First-principles data

PET-OMat-S (machine-learned potential) gives EuTa<sub>2</sub>O<sub>6</sub> (P4/mmm) ((001) in-plane biaxial strain of -2.4%) a strain-induced change in total energy of 21.80 meV/atom and a direction-averaged in-plane stress σ<sub>ip</sub> (positive for tension) of -10.61 GPa. MACE-MPA-0 (machine-learned potential) predicts that PdTe<sub>2</sub> (P-3m1) ((0001) in-plane biaxial strain of -1%) has a strain-induced change in total energy of 1.577 meV/atom and a direction-averaged in-plane stress σ<sub>ip</sub> (positive for tension) of -0.994 GPa. SevenNet-l3i5 (machine-learned potential) predicts that Ba2ZrTiO6 (P4/mmm) (+0.8% uniaxial strain along [110]) has a strain-induced change in total energy of 0.654 meV/atom and an applied uniaxial stress (σ > 0 for tension) of 1.826 GPa. PBE+D3(BJ) gives Bi<sub>3</sub>TeSe<sub>2</sub> (P-3m1) ((0001) in-plane biaxial strain of -1.5%) a strain-induced change in total energy of 3.341 meV/atom and a direction-averaged in-plane stress σ<sub>ip</sub> (positive for tension) of -1.121 GPa. PET-OMat-S+D3(BJ) (machine-learned potential) predicts that NaCuH<sub>2</sub>S<sub>2</sub> (Pccm) ((010) in-plane biaxial strain of +0.5%) (remark: doubtful: it relaxed to a cell whose proportions differ from the given one's by over 8%) has a strain-induced change in total energy of 0.088 meV/atom and a direction-averaged in-plane stress σ<sub>ip</sub> (positive for tension) of 0.178 GPa. PET-OMat-S (machine-learned potential) gives 4H-SiC ([0001] axis strained uniaxially by -1.6%) a strain-induced change in total energy of 4.565 meV/atom and an applied uniaxial stress (σ > 0 for tension) of -8.744 GPa. DFT-PBEsol predicts that ZrTi<sub>3</sub>Si<sub>8</sub> (Amm2) ([100] axis strained uniaxially by +1.5%) has a strain-induced change in total energy of 2.698 meV/atom and an applied uniaxial stress (σ > 0 for tension) of 3.787 GPa. DFT-PBEsol gives GaAl<sub>2</sub>As<sub>3</sub> (P3m1) ((0001) in-plane biaxial strain of +2.4%) a strain-induced change in total energy of 12.39 meV/atom and a direction-averaged in-plane stress σ<sub>ip</sub> (positive for tension) of 3.505 GPa. SevenNet-l3i5 (machine-learned potential) gives hcp Al ((0001) in-plane biaxial strain of -0.8%) a strain-induced change in total energy of 0.765 meV/atom and a direction-averaged in-plane stress σ<sub>ip</sub> (positive for tension) of -0.973 GPa. SevenNet-0 (machine-learned potential) gives Pt4Ni4GeSi7 (Pm) (-1.2% biaxial strain in the (001) plane) a strain-induced change in total energy of 2.397 meV/atom and a direction-averaged in-plane stress σ<sub>ip</sub> (positive for tension) of -2.329 GPa. PET-OMAD-S (machine-learned potential) gives MoRu<sub>11</sub> (R32) ([1-100] axis strained uniaxially by -0.5%) a strain-induced change in total energy of 0.477 meV/atom and an applied uniaxial stress (σ > 0 for tension) of -2.305 GPa. DFT (LDA) gives GaAlSb<sub>2</sub> (P-4m2) ([110] axis strained uniaxially by +1%) a strain-induced change in total energy of 0.557 meV/atom and an applied uniaxial stress (σ > 0 for tension) of 0.636 GPa. PET-OMat-S (machine-learned potential) predicts that MgSn<sub>2</sub>Cd<sub>2</sub>S<sub>5</sub> (Imm2) (+1.6% equibiaxial strain in (010), other strain components zero) has a strain-induced change in total energy of 4.918 meV/atom and a direction-averaged in-plane stress σ<sub>ip</sub> (positive for tension) of 2.132 GPa. PET-OMat-S+D3(BJ) (machine-learned potential) gives Sn<sub>3</sub>Ge<sub>5</sub> (P3m1) ([1-100] axis strained uniaxially by +2%) a strain-induced change in total energy of 2.543 meV/atom and an applied uniaxial stress (σ > 0 for tension) of 1.516 GPa. PET-OMAD-S+D3(BJ) (machine-learned potential) predicts that Hg<sub>4</sub>GaVO<sub>8</sub> (F222) (shear strain of +1.8% between the [001] and [010] directions) has a strain-induced change in total energy of 0.061 meV/atom and a shear stress σ<sub>s</sub> of 0.081 GPa. SevenNet-0 (machine-learned potential) gives TaNbC2 (P-6) (+3% biaxial strain in the (0001) plane, other dimensions held) a strain-induced change in total energy of 41.18 meV/atom and a direction-averaged in-plane stress σ<sub>ip</sub> (positive for tension) of 16.74 GPa. DFT (LDA) predicts that a sheet of C (+3% uniaxial strain along a shortest lattice vector) has a strain-induced change in total energy of 24.20 meV/atom and a uniaxial membrane stress (negative in compression) of 9.791 N/m. MACE-MPA-0 (machine-learned potential) predicts that Ce<sub>2</sub>Al<sub>2</sub>GeSi (Imm2) ([001] axis strained uniaxially by +1%) has a strain-induced change in total energy of 0.920 meV/atom and an applied uniaxial stress (σ > 0 for tension) of 1.349 GPa. DFT-PBE predicts that InGa<sub>2</sub>AlAs<sub>4</sub> (R3m) ([0001] axis strained uniaxially by -1%) has a strain-induced change in total energy of 0.911 meV/atom and an applied uniaxial stress (σ > 0 for tension) of -1.109 GPa. rSCAN predicts that Sn2S3Te (Ima2) (+4.5% shear strain between [100] and [001]) has a strain-induced change in total energy of 2.915 meV/atom and a shear stress σ<sub>s</sub> of 0.795 GPa. MACE-MPA-0 (machine-learned potential) gives FeCoSi<sub>4</sub> (R-3m) ((0001) in-plane biaxial strain of -1.2%) a strain-induced change in total energy of 3.295 meV/atom and a direction-averaged in-plane stress σ<sub>ip</sub> (positive for tension) of -3.358 GPa. PBE+D3(BJ) gives SnPt<sub>2</sub>Se<sub>6</sub> (P-3m1) ([1-100] axis strained uniaxially by -2.4%) a strain-induced change in total energy of 3.846 meV/atom and an applied uniaxial stress (σ > 0 for tension) of -2.371 GPa. PBE+D3 gives Ga<sub>4</sub>PAsSb<sub>2</sub> (Pm) ([100] axis strained uniaxially by +2.4%) a strain-induced change in total energy of 3.095 meV/atom and an applied uniaxial stress (σ > 0 for tension) of 1.626 GPa. SevenNet-l3i5 (machine-learned potential) gives FeNiO<sub>2</sub> (C2/m) ([010] axis strained uniaxially by +0.5%) (remark: doubtful: it relaxed to a cell whose proportions differ from the given one's by over 8%) a strain-induced change in total energy of 0.138 meV/atom and an applied uniaxial stress (σ > 0 for tension) of 0.740 GPa.